Calculated properties

| Compound | Space group | System | Functional | Remark | Result |
|---|---|---|---|---|---|
| hexagonal titanium diboride (TiB2) | No. 191 | In on the Ti site | r2SCAN meta-GGA | - | net Bader charge of indium 1.25 e; In magnetic moment 0 μ_B; relaxation volume 6.6 Å3; minimum In-B distance 2.44 Å; minimum In-Ti distance 3.02 Å |
| pristine InAs(110) | - | surface In atom (bonded to 3 As, and to F of the adsorbate; 0.4 Å below the adsorbate-free surface's top heavy atom) beside the adsorbed product of the step WF6 → WF5* + F*, surface concentration Γ = 0.64 nm⁻² | r²SCAN on r²SCAN+rVV10 geometries | the product may have lower forms | ground-state Bader charge of In 1.11 e; net Bader charge of the core-ionized indium atom, core-hole charge included 1.27 e |
| hydroxylated bixbyite In2O3(111), with 3.4 bridging OH per nm² | - | surface In atom (bonded to 5 O, and to Br of the adsorbate; 1.6 Å below the adsorbate-free surface's top heavy atom) beside reacted HBr (split into Br (on In) and H (on O)), coverage 0.56 per nm² | r²SCAN on r²SCAN+rVV10 geometries | other products may be lower | ground-state Bader charge of In 1.86 e; net Bader charge of the core-ionized indium atom, core-hole charge included 2.25 e |